First-principles data

| crystal | system | method | remark | result |
|---|---|---|---|---|
| amorphous 1:1:2 indium-gallium-zinc oxide | Ga atom (bonded to 4 O; 2.83 Å from the defect) at interstitial H (charge +1; as a hydroxyl; nearest metals Ga at 2.4 Å, Zn at 2.6 Å, Zn at 2.8 Å, Ga at 2.8 Å and In at 3.0 Å) | LAK on r2SCAN geometries | such values missed their lab check; a learned potential made the glass; the sign means little, as η is near 1 | quadrupole coupling C_Q of ⁷¹Ga 13.0 MHz |
| amorphous In-Ga-Zn oxide (In:Ga:Zn = 5:1:6) | O atom (bonded to 2 In and 2 Zn; 3.73 Å from the defect) at interstitial H (charge +1; as a hydroxyl; nearest metals Zn at 2.4 Å, Zn at 2.4 Å, In at 2.5 Å, Zn at 2.8 Å and In at 2.9 Å) | LAK on r2SCAN geometries | such values missed their lab check; a learned potential made the glass | quadrupole coupling C_Q of ¹⁷O 2.88 MHz |
| amorphous Si3N4 film surface with NH2 and NH site densities of 4.3 and 4.3 nm⁻², respectively | reaction Ru(chd)(CO)3 → RuC9H8O3(NH2)* (in which the surface's Si-N bond parts, with what it took from the surface in brackets; Ru(chd)(CO)3 = tricarbonyl(1,3-cyclohexadiene)ruthenium), 1.16 nm² periodic slab model | r2SCAN+rVV10 | not checked against measurements; its edge-sharing tetrahedra may be unusually reactive; one patch of a glass that a learned potential made; the slab has a lower form | reaction energy (from the separated reactants to the adsorbed products) -0.62 eV |
| GaN | N_i-Al_Ga pair, net charge -1 e | DFT-r2SCAN | such values missed their lab check, which had only other elements | initial-state Ga 2p binding-energy shift from the perfect crystal (one atom 2.4 Å from the defect's centre) -0.74 eV; initial-state Ga 2p binding-energy shift from the perfect crystal (one atom 2.6 Å from the defect's centre) -0.76 eV; initial-state Ga 2p binding-energy shift from the perfect crystal (one atom 2.8 Å from the defect's centre) -0.60 eV; initial-state Ga 2p binding-energy shift from the perfect crystal (one atom 3.0 Å from the defect's centre, the lower in value of 2 sorts there) -0.50 eV; initial-state Ga 2p binding-energy shift from the perfect crystal (one atom 3.0 Å from the defect's centre, the higher in value of 2 sorts there) -0.33 eV; initial-state Ga 2p binding-energy shift from the perfect crystal (one atom 3.3 Å from the defect's centre) -0.43 eV |
| AlN(10-10), with one OH on each top Al and one H on each top N, after adsorbing 2.2 HF per nm² | 0.93 nm² cell | rev-vdW-DF2//r2SCAN+rVV10 | a rebuilt layer, which a real surface needn't reach; the starting surface has a lower form | shift of the vacuum level from the unmodified surface (against the potential deep in the slab) -0.83 eV |
| carbon–lanthanum neutral-atom pair in isolation | lowest electronic state found, head-on collision, vs. center-of-mass energy | scalar-relativistic PBE0 | not checked against measurements | distance of closest approach (at 1 eV) 1.433 Å; distance of closest approach (at 3 eV) 1.386 Å; distance of closest approach (at 10 eV) 1.275 Å; distance of closest approach (at 30 eV) 1.114 Å; distance of closest approach (at 100 eV) 0.883 Å; distance of closest approach (at 300 eV) 0.651 Å |
| a-InZnO (In:Zn = 5:1) | In atom (bonded to 5 O and 1 H; to 6 O without the defect; 2.01 Å from the defect) at an O vacancy holding two H (charge 0; as two H on metals; the missing O was bonded to 3 In; nearest metals In at 2.0 Å, In at 2.1 Å, In at 2.3 Å, In at 2.8 Å and In at 3.3 Å) | HSE06 on r2SCAN geometries | such values missed their lab check, which had only other elements; a learned potential made the glass | quadrupole coupling C_Q of ¹¹⁵In -151 MHz |
| free-standing (011) slab of polar orthorhombic (Pca21) HfO2 with 8 cation layers | polar axis c, in-plane lattice relaxed, with areas as cut, with 1 × (OH⁻ added on the positive face and H⁺ added on the negative face) per 37 Å² cell | r2SCAN+rVV10 | not checked against measurements | lower principal in-plane strain from the bulk's lattice (positive if tensile) -2.28 %; higher principal in-plane strain from the bulk's lattice (positive if tensile) 0.67 %; energy gained by relaxing the in-plane lattice 13.3 meV per cation |
| aqueous [Zr(SO3)(OH)2(H2O)4] | dodecahedral, singlet, ligand bound by 2 O; ligand, in any protonation state: sulfite | B3LYP-D4/C-PCM with no outer waters | - | shortest bond length from Zr to the ligand's O 2.198 Å; longest bond length from Zr to the ligand's O 2.241 Å; shortest bond length from Zr to hydroxide 2.029 Å; longest bond length from Zr to hydroxide 2.046 Å; shortest bond length from Zr to water 2.350 Å; longest bond length from Zr to water 2.395 Å |
| tetragonal (P42/nmc) HfO2:Ba with Ba at a cation-site fraction of 3.12% and compensating V_O at an O-site fraction of 1.56% | lattice-matched to the polar phase's (111) plane under -2% biaxial strain, own minimum-energy orientation, cation disorder from a single Hf31BaO63 SQS | r2SCAN+rVV10 | the tetragonal cell is distorted, and is tetragonal only on average | mean Bader charge of Ba 1.54 e; mean Bader charge of Hf 2.73 e; mean Bader charge of O -1.37 e |
| adsorbate-free Si(001)-(2x1) | band of the rock of SiH3 bonded to Sn (2 modes per cell) at the reacting site after the step SiH4(g) → SiH3* + H* (at the two atoms of one dimer (bare Si and bare Sn)), slab model with a cell area of 2.4 nm² | DFT-PBEsol | not checked against measurements; the product may have lower forms | infrared intensity (per cell, field normal to the surface) 1.4 km/mol |
| gaseous HfCl3(OEt) | name: trichloro(ethoxo)hafnium | ωB97M-V without VV10//ωB97X-D3(BJ) | - | dipole moment 3.51 D |